First-principles data

According to DFT (r2SCAN), SrNH (Pnma) has an effective LO phonon energy ħω_LO of 51 meV.